Computed values

Formula  Space group  Case  Theory  Remark  Result
gas-phase ion-pair formation e⁻ + Si(OH)(OtBu)3 → Si(OH)(OtBu)2⁺ + OtBu⁻ + e⁻  -  -  PBE0-D3(BJ)//ωB97X-D3(BJ)  not checked against measurements  thermochemical threshold energy at 0 K 9.27 eV
1T-HfSe<sub>2</sub> monolayer, free-standing, with adjacent upper-face and lower-face Se vacancies at minimum separation and one Cu atom  -  -  HSE06+rVV10 on r2SCAN+rVV10 geometries  the same calculation in r2SCAN+rVV10 missed its lab check; the empty opening is metastable  binding energy (at its deepest site, against the free atom, positive if bound) 3.43 eV; energy relative to the free atom (at the transition state for passing through) -2.74 eV; energy relative to an adatom on the pristine sheet (at its deepest site) -1.00 eV; energy relative to an adatom on the pristine sheet (at the transition state for passing through) -0.31 eV
freestanding anatase-phase (I41/amd) TiO<sub>2</sub> nanosheet with (101) faces and 4 cation layers  -  2×1 cell, with 1 × (O replaced by 2 F) on each face per 39 Å² cell  r2SCAN+rVV10  not checked against measurements  mean bond length of O bound to 3 cations (at the surface) 1.96 Å; mean Bader charge of O bound to 3 cations (at the surface) -1.19 e
gas-phase dissociation Nb(NtBu)F2 → NbF2 + NtBu  -  -  B2GP-PLYP-D3(BJ)//ωB97X-D3(BJ)  not checked against measurements  bond dissociation energy at 0 K 5.48 eV
gas-phase reaction ZnPh2 → ZnPh + Ph  -  -  PBE0-D3(BJ)  -  Zn-C distance to the leaving ligand in the reactant 1.916 Å; total Wiberg-Mayer bond order to the leaving ligand 0.52; relaxed force constant of the bond that breaks 244 N/m; Bader charge on the leaving ligand in the reactant -0.43 e; electronic dissociation energy to unrelaxed fragments 362 kJ/mol
CH<sub>3</sub>NH_ad → CH<sub>2</sub>NH_ad + H_ad on TiSi<sub>2</sub>(021) (C49 phase, Si termination, axes b > c > a)  -  -  rev-vdW-DF2  this method missed its lab check  activation barrier from the adsorbed reactant 1.47 eV
GaN  P6<sub>3</sub>mc, #186  wurtzite structure, in uniaxial strain normal to (10-10), lateral lattice held  r2SCAN  -  volume change (at 1.2% tensile strain) 1.2 %; volume change (at 3% tensile strain) 3.0 %; volume change (at 6% tensile strain) 6.0 %; volume change (at 9% tensile strain) 9.0 %; volume change (at 12% tensile strain) 12.0 %; volume change (at 15% tensile strain) 15.0 %
reaction Ru(CH2CHCHCH2)(PhEt)* → Ru(CH2CHCHCH)(PhEt)* + H* on Ru(0001) precovered with 0.6 PhEt per nm²  -  1.59 nm² cell, PhEt: ethylbenzene  rev-vdW-DF2  this method missed its lab check on clean surfaces' barriers; it binds differently on the clean surface  energy of the transition state less that on the clean surface, both relative to the gas 0.46 eV
one Cr atom on free-standing pristine monolayer 1T-SnS2  -  -  rev-vdW-DF2 on r2SCAN+rVV10 geometries  the same calculation in r2SCAN+rVV10 missed its lab check  binding energy (at its deepest site, against the free atom, positive if bound) 3.60 eV; energy relative to the free atom (at the transition state for passing through) -1.19 eV
low-density a-InGaZnO<sub>4</sub> model with ρ = 5.53 g·cm⁻³  -  Zn atom (bonded to 4 O; 2.50 Å from the defect) at interstitial H (charge -1; as a hydroxyl; nearest metals Zn at 2.5 Å, Zn at 2.5 Å, In at 2.6 Å, Ga at 2.7 Å and Ga at 2.9 Å)  r2SCAN  not checked against measurements; a learned potential made the glass; metals trap two of the electrons, and in HSE06 such forms are almost never as stable as charge +1; without the cell's charged background, about 0.2 eV higher per unit of positive charge; with the core hole its sign may differ  initial-state Zn 1s binding-energy shift (relative to its element's mean in the defect-free film) -0.07 eV; initial-state Zn 1s binding-energy shift (relative to the same atom without the defect) -0.10 eV
CsCl-type IrAl(110) on both sides of 7 atomic planes of Ti-terminated rock-salt TiN(111)  -  listed from the bottom up, matched at 6:10:6 surface cells, strained by up to 1.3%, each crystal's close-packed rows turned from the last one's by 19° then 19°  PBEsol  the same calculation in r2SCAN missed its lab check; an idealized interface  work of adhesion (between the TiN and the upper IrAl) 4.30 J/m²
reaction Ru(CH3NC(CH3)NCH2)* → Ru* + CH3NC(CH3)NCH2* on Ru/Si-terminated CsCl-type RuSi(110)  -  -  r2SCAN+rVV10//rev-vdW-DF2  the same calculation in rev-vdW-DF2 missed its lab check; the saddle is mainly another motion than the bond's breaking  activation barrier from the adsorbed reactant 1.45 eV
hexagonal La<sub>2</sub>O<sub>3</sub>  -  Mo<sub>La</sub>  DD-RSH-CAM  -  distance from the Mo atom to its nearest neighbour, O (charge +4) 1.75 Å; displacement of the Mo atom from the lattice site (charge +4) 0.48 Å; distance from the Mo atom to its nearest neighbour, O (charge +3) 1.75 Å; displacement of the Mo atom from the lattice site (charge +3) 0.44 Å; distance from the Mo atom to its nearest neighbour, O (charge +2) 1.75 Å; displacement of the Mo atom from the lattice site (charge +2) 0.40 Å
TiAlN<sub>2</sub>  I4<sub>1</sub>/amd, #141  N-vacancy-assisted migration of N-site Au, an ordered alloy  r2SCAN  -  Bader charge of Au (in the lowest state) -1.94 e; magnetic moment of Au (in the lowest state) 0.01 μB; relaxation volume (in the lowest state) 18.5 Å³; shortest Au-Al distance (in the lowest state) 2.23 Å; shortest Au-Ti distance (in the lowest state) 2.38 Å; shortest Au-N distance (in the lowest state) 2.82 Å
bilayer of a-HfO<sub>2</sub> on top of a-InGaZnO<sub>4</sub>  -  Hf atom (bonded to 6 O at 1.98 to 2.27 Å; 2.5 Å into the amorphous HfO2 from the interface) in a stack  r2SCAN ΔSCF on HSE06 geometries  atoms' shifts narrowly missed their lab check; one small model of the interface; the frozen core made Hf's shifts 21% too large in test molecules  core-level Hf 4f binding-energy shift (relative to the mean line inside the amorphous HfO2) 0.08 eV
gaseous SiF(OH)  -  name: fluoro(hydroxo)silicon  B2GP-PLYP-D3(BJ)//ωB97X-D3(BJ)  not checked against measurements  vertical ionization energy 10.41 eV; adiabatic ionization energy 9.77 eV